Computed values

## H* on Mo(110) with 1.8 pre-adsorbed CH2CHCH2* per nm², 1.12 nm² surface supercell
optB88-vdW//rev-vdW-DF2 results
remark: the same calculation in rev-vdW-DF2 missed its lab check on clean surfaces
ΔEf (vs. H2(g)): -0.72 eV
shift in adsorption energy vs. the clean surface (positive if weaker): -0.04 eV